Calculated properties

1. hydroxylated monoclinic HfO2(001), with 7.6 bridging OH per nm², band of the O-H stretch of hydrogen-bonded OH bonded to two Hf (the lower in wavenumber of 2 such; one mode per cell) at the reacting site after the step O-H* + (O)2HfCl2* → (O)3HfCl* + HCl (earlier: HfCl4 binds at O-H and loses Cl as HCl, then the grafted group loses Cl as HCl to another O-H; one surface proton had also moved), 1.1 nm² cell: r2SCAN+rVV10 (remark: such values missed their lab check in r2SCAN+rVV10; the product may have lower forms) harmonic wavenumber 2902 cm-1, harmonic wavenumber with D in place of H 2118 cm-1